DFT results

Task: estimate the DFT-r2SCAN result for VSiGe (space group P3212).
Answer: atomic volume 13.4 A^3/atom

Task: estimate the DFT-HSE06 result for Sn3Si2Ge2C3 (space group Cm).
Answer: atomic volume 16.9 A^3/atom